ordered Mg0.5Zn0.5Se (P-4m2), Si at an interstitial site, atomically ordered alloy
functional: r²SCAN+rVV10
remark: the guest may have taken a host atom's site
Bader charge of the Si atom in charge state +4: 2.15 e